Task: estimate the PBEsol result for stannite Cu2MnSnSe4 (I-42m) (+1% biaxial strain in the (001) plane).
Answer: volume 23.0 Å³/atom